formula & space group & case & theory & remark & result \\
\hline
SiH2OC(CH3)(CHC(CH3)(O)) adsorbed on Ru/Si-terminated CsCl-type RuSi(110) & - & - & rev-vdW-DF2 & this method missed its lab check & formation energy (against CH4(g), H2O(g), SiH4(g) and H2(g)) 3.04 eV \\
wz-CoO(0001) with 5.7 bridging OH nm⁻², as a model of the native oxide on cobalt & - & reaction Hf(OiPr)4 → Hf(OiPr)3* + OiPr* (Hf(OiPr)4 = tetraisopropoxohafnium), 1.40 nm² periodic slab, gas held at 10 Pa & transition-state theory on HSE06-D3(BJ)//r2SCAN+rVV10 & r2SCAN+rVV10 missed its lab check on sticking probabilities; includes a rearrangement of the surface; the saddle may be that of another motion; with estimated vibrations & log10 of the rate constant of the reaction from the adsorbed state in s⁻¹ (250 °C) 3.1 \\
bare C54-phase TiSi$_{2}$(001) & - & N atom (bonded to H and 2 C, and to Ti of the surface) of intact adsorbed pyrrole, adsorption density 0.64 nm⁻² & PBEsol ΔSCF on r2SCAN+rVV10 geometries & not checked against measurements; the thin slab distorts; the surface is metastable, as it has a lower form & core-level N 1s binding-energy shift (relative to N bonded to H and 2 C in gaseous pyrrole, after adding the adsorbate-free surface's work function) -2.16 eV \\
gaseous MoFCl2⁺ & - & triplet, cation of: dichlorofluoromolybdenum & ωB97X-D3(BJ) & - & Mo-F distance 1.770 Å; Mo-Cl distance (center to ligand) 2.158 Å; Cl-Mo-Cl angle 108 degrees; smallest Cl-Mo-F angle 126 degrees; largest Cl-Mo-F angle 127 degrees \\
diamond cubic silicon & Fd$\bar{3}$m & substitutional Gd atom (Gd$_{\mathrm{Si}}$), charge state +1, off-center Gd, free-carrier scattering neglected, defect concentration 1×10²⁰ cm⁻³ & r2SCAN + T-matrix and Boltzmann transport & this method missed its lab check on dopants that give free carriers & lattice thermal conductivity at 300 K (free paths limited by boundaries to 20 nm) 11.5 W/(m K); lattice thermal conductivity at 300 K (free paths limited by boundaries to 100 nm) 19.3 W/(m K); lattice thermal conductivity at 300 K (free paths limited by boundaries to 1000 nm) 25.5 W/(m K) \\
HfZrO$_{4}$ (HZO) & Pc & O vacancy (V$_{\mathrm{O}}$), O site, 2 Hf + 2 Zr neighbours at a mean 2.19 Å, net moment 1 μB at charge +1 and 0 μB at charge 0, metastable form at charge +1 & DD-r2SCAN & the host also self-traps holes; such values missed their lab check & emission width at 0 K (hole capture at charge 0) 0.49 eV \\
TiN(001)/amorphous HfO$_{2}$/TiN(001) & - & O atom (bonded to 2 Hf at 1.98 to 2.04 Å and 1 Ti at 2.22 Å; 2.2 Å into the amorphous HfO2 from the electrode's outer plane) in a stack & LAK ΔSCF on r2SCAN geometries & atoms' shifts narrowly missed their lab check; one small model of the interface; the stack has a lower, rebuilt form; the oxide's binding energies are probably too high & core-level O 1s binding energy (from the Fermi level, calibrated to one measured line) 531.09 eV \\
adsorbate-free Ir (111) facet & - & surface Ir atom (bonded to 9 Ir, and to O of the adsorbate; 0.1 Å above the adsorbate-free surface's top heavy atom) beside intact adsorbed HCOOH, adsorption density 0.98 nm⁻² & r2SCAN ΔSCF on r2SCAN+rVV10 geometries & - & core-level Ir 4f7/2 binding energy (from the Fermi level, calibrated to one measured line) 60.68 eV; core-level Ir 4f7/2 binding-energy shift (relative to the substrate's own line) -0.13 eV; initial-state part of the Ir 4f7/2 shift (relative to the substrate's own line) -0.16 eV; final-state (screening) part of the Ir 4f7/2 shift (relative to the substrate's own line) 0.03 eV \\
clean NiAl(110) slab & - & F atom (bonded to C; one of 3 alike) of intact adsorbed CF3, adsorption density 1.08 nm⁻² & r2SCAN ΔSCF on r2SCAN+rVV10 geometries & not checked against measurements; at best metastable, as a reacted form is lower & core-level F 1s binding-energy shift (relative to F bonded to H in gaseous HF, after adding the adsorbate-free surface's work function) -3.58 eV; initial-state part of the F 1s shift (relative to F bonded to H in gaseous HF, after adding the adsorbate-free surface's work function) 0.30 eV; final-state (screening) part of the F 1s shift (relative to F bonded to H in gaseous HF, after adding the adsorbate-free surface's work function) -3.88 eV \\
perovskite-structured SrSnO$_{3}$ & - & coherent (001) layer, biaxial misfit strain u$_{m}$ = +1%, Pnma phase & HSE06 on r2SCAN+rVV10 geometries & not checked against measurements & calculated band gap 3.5 eV \\
gas-phase ion-pair formation e⁻ + EtNH2 → NHEt⁺ (rearranged) + H⁻ + e⁻ & - & parent molecule: ethylamine & PBE0-D3(BJ)//ωB97X-D3(BJ) & not checked against measurements & thermochemical threshold energy at 0 K 8.85 eV \\
a-InZnO (In:Zn = 5:1) & - & In atom (bonded to 6 O; 3.52 Å from the defect) at an O vacancy holding two H (charge 0; as two H on metals; the missing O was bonded to 3 In; nearest metals In at 2.0 Å, In at 2.1 Å, In at 2.3 Å, In at 2.8 Å and In at 3.3 Å) & LAK on r2SCAN geometries & such values missed their lab check, which had only other elements; a learned potential made the glass; the sign means little, as η is near 1 & quadrupole coupling C_Q of ¹¹⁵In -198 MHz \\
bare (0001) face of ruthenium & - & reaction HfCl4 → HfCl3* + Cl* at a full inhibitor layer of acetic acid (bound by AcOH → C2H3O2* + ½ H2; 7.6 per nm²), less one molecule per cell,, 1.57 nm² periodic slab, gas held at 10 Pa & transition-state theory on r2SCAN+rVV10 & not checked against measurements; the inhibitors move aside, over an unknown barrier; with estimated vibrations & log10 of the prefactor of the reaction from the adsorbed state in s⁻¹ (250 °C) 13.1; log10 of the rate constant of the reaction from the adsorbed state in s⁻¹ (250 °C) 5.3 \\
YAG (YAG) & - & Si at the O position (Si$_{\mathrm{O}}$) & HSE06 & a further charge may be stable & highest stable charge 6 e; lowest stable charge -2 e \\
gas-phase dissociation SnEt2Cl⁻ → SnEt2 + Cl⁻ & - & - & ωB97M-V//ωB97X-D3(BJ) & not checked against measurements & dissociation energy at 0 K 1.81 eV \\
dicobalt hexacarbonyl tert-butylacetylene adsorbed on TiN(111), with a full layer of NH in the places of the next N & - & molecularly adsorbed at 0.68 per nm² & r2SCAN+rVV10 & an idealized termination & shortest nonbonded distance from adsorbate H to surface Ti 3.23 Å; largest change in Co-Co bond length on adsorption 0.139 Å; largest change in Co-C bond length on adsorption 0.036 Å; largest change in C-C bond length on adsorption -0.014 Å \\
gas-phase reaction AlH2Cp → AlH + CpH & - & - & r2SCAN-D4//PBE0-D3(BJ) & the same calculation in ωB97M-V missed its lab check & reaction enthalpy at 298 K 228.4 kJ/mol \\
gas-phase reaction Hf(CF3)(NMe2)3 → Hf(CF3)(NMe2)2 + NMe2 & - & - & ωB97M-V//PBE0-D3(BJ) & not checked against measurements; a species has a lower, rearranged form & bond dissociation enthalpy at 298 K 418.4 kJ/mol; Gibbs energy of reaction at 298 K and 1 bar 357 kJ/mol; Gibbs energy of reaction at 500 K and 1 bar 314 kJ/mol; Gibbs energy of reaction at 700 K and 1 bar 273 kJ/mol \\
pristine anatase TiO$_{2}$(101) & - & ordered monolayer of the phosphonic acid C11H25O3P (R-PO(OH)2 → RPO3H* + H*, R = undecyl, H* on a surface anion), 2.58 molecules/nm², 1 per cell & rev-vdW-DF2 & not checked against measurements & reaction energy per molecule (from the uncoated surface and the gas, negative if favourable) -3.03 eV; reaction energy per area (from the uncoated surface and the gas, negative if favourable) -7.8 eV/nm² \\
wurtzite gallium nitride & - & complex of a Ga vacancy and As at the N position (V$_{\mathrm{Ga}}$–As$_{\mathrm{N}}$), spin-polarized, total moment 1 μB at charge state 0 and 0 μB at charge state -1 & HSE06 & the same atoms are lower as another defect; it has rearranged away from the named sites; one charge is never the lowest (negative U); such energies were too low in their lab check & vertical photoionization energy (electron release from charge -1) 1.94 eV; vertical emission energy if radiative (hole capture at charge -1) 1.27 eV \\
the aqueous cleavage of the Si-C bond of Si(OSiH3)(OH)2-CH3 (a cluster model of a low-k organosilicate) by HF & - & 3 further explicit waters, etchant at 1 mol/L, associative path & ωB97M-V/SMD//B3LYP-D4 & this method missed its lab check & electronic energy of the reactant complex relative to the separated reactants -36.6 kJ/mol; electronic energy of the first transition state relative to the separated reactants (Si-F forms and 4 H transfers) 55.6 kJ/mol; electronic energy of the intermediate relative to the separated reactants (adduct) -17.3 kJ/mol; electronic energy of the second transition state relative to the separated reactants (Si-C breaks and 3 H transfers) 106.8 kJ/mol; electronic energy of the product complex relative to the separated reactants -139.4 kJ/mol \\
perovskite LaAlO3 & - & (110) film at -2% biaxial strain, space group Imma, pseudocubic axes a ≤ b & GGA-PBEsol & not checked against measurements & lattice constant a 3.769 Å; lattice constant b 3.769 Å; lattice constant c 3.704 Å; volume per formula unit 52.58 Å³; mean bond angle at the anions that join octahedra 168.2 degrees; largest deviation of a cell angle from 90° 2.0 degrees \\
AlFI$_{2}$* → AlI$_{2}$* + F* on Al/Rh-terminated RhAl(110) & - & - & optB88-vdW//rev-vdW-DF2 & this method puts whole depositions too far uphill; a bond is so stretched that an adsorbate may be little more than its pieces; a pose with a barely broken bond is lower & reaction energy (each species adsorbed separately) 1.14 eV \\
the gas-phase ion-pair formation e⁻ + Co(EtCp)2 → Co(EtCp)⁺ + EtCp⁻ + e⁻ & - & - & B2GP-PLYP-D3(BJ)//ωB97X-D3(BJ) & not checked against measurements & thermochemical threshold energy at 0 K 8.95 eV \\
gas-phase dissociation SiCl(OEt) → Si(OEt) + Cl & - & - & ωB97M-V//ωB97X-D3(BJ) & not checked against measurements & bond dissociation energy at 0 K 4.76 eV \\
gas-phase dissociation Ir(acac)(chd)⁻ → Ir(chd) + acac⁻ & - & acac: acetylacetonato, chd: 1,3-cyclohexadiene & ωB97M-V//ωB97X-D3(BJ) & not checked against measurements & dissociation energy at 0 K 2.60 eV \\
the aqueous equilibrium [MoO3(C2H4NO2)(H2O)]⁻ ⇌ [MoO3(C2H4NO2)(OH)]²⁻ + H⁺ & - & ligand, in any protonation state: glycinate & PBE0-D3(BJ)/SMD//B3LYP-D4 with 12 explicit outer waters & the same calculation in ωB97M-V/SMD missed its lab check; the method's mean absolute error on like measurements is 2.2 log units & pKa at 25 °C 10.3 \\
gas-phase reaction cyclo[CH(SiCl3)CHCHCHCH] → cyclo[C(SiCl2)CHCHCHCH] + HCl & - & - & RPBE//PBE0-D3(BJ) & the same calculation in ωB97M-V missed its lab check on main-group barriers & activation enthalpy at 298 K (one step) 251.1 kJ/mol \\
4H-silicon carbide & P6$_{3}$mc & complex of a N interstitial defect and F at the C position (N$_{\mathrm{i}}$–F$_{\mathrm{C}}$), 4H polytype, charge +1, spin 1/2, on the hexagonal site of C, about Cs symmetry, nucleus: Si with 4 C at 1.88 Å, 4.26 Å from the atom with the most spin & DD-PBE0 on HSE06 geometries & a lower, rearranged state exists & net spin on the atom (in its Voronoi cell) 0.018 electrons \\
Ni$_{3}$Al (trinickel aluminide) & Pm$\bar{3}$m & Cl diffusing interstitially, Cl$_{2}$ pressure of 1 bar, dilute limit assumed, compound phases excluded & r2SCAN + harmonic transition-state theory & not checked against measurements; run without spin, though r2SCAN would give the crystal moments; the small cell strains the interstitial, raising its energy; the small cell strains the saddle, raising its energy & log10 of the permeability in atoms/(m s) (100 °C) -54.2; log10 of the permeability in atoms/(m s) (400 °C) -22.2; log10 of the permeability in atoms/(m s) (800 °C) -7.3 \\
CH$_{2}$CHCCH* → CH$_{2}$CHCC* + H* on Al/Ir-terminated IrAl(110) & - & - & rev-vdW-DF2 & this method missed its lab check & activation barrier from the adsorbed reactant 1.56 eV; energy of the transition state relative to the gas-phase reactant -1.37 eV \\
Mo at the [1$\bar{1}$0]-tilt Σ11 (113) symmetric grain boundary in fcc Cu & - & substitutional solute on the Cu site, 1.18 atoms nm⁻² & LDA + Landauer transport & the same calculation in r2SCAN missed its lab check on pure metals' clean boundaries; what a magnetic solute adds depends strongly on the functional; the functionals differ on the solute's moment; may not be converged; its magnetic state is unsure & specific resistance of one spin channel alone (spin up) 0.907 fΩ m²; specific resistance of one spin channel alone (spin down) 0.907 fΩ m² \\